Simulation summary

At the TASK level, the O interstitial at the a-SiO$_{2}$/a-InGaZnO$_{4}$ interface, structural model 2 (depth of 5.2 Å in amorphous InGaZnO$_{4}$ from interface 2, 1 O neighbor(s) in charge state +2, 1 Si and 2 Zn neighbor(s) in charge state -2) (remark: one site in one model; shallow levels aren't counted; the defect moves or rebonds away from this site; its depth differs with its charge) shows a stable charge state at the a-InGaZnO$_{4}$ VBM of 1 e and a q(E$_{F}$ = E$_{CBM}$), a-InGaZnO$_{4}$ of -2 e.

At the TASK level, oxygen vacancy with incorporated sulfur near the interface between amorphous Al$_{2}$O$_{3}$ and the amorphous InGaZnO$_{4}$ beneath it (in the amorphous InGaZnO$_{4}$, 2.4 Å away from interface 1) (remark: one site in one model; shallow levels aren't counted; the passivant doesn't stay bonded at the defect; includes a wider rearrangement of the stack; a more oxidized form may be more stable; a charge that is stable in HSE06 wasn't tried in r2SCAN) shows a stable charge state at the a-InGaZnO$_{4}$ VBM of 6 e.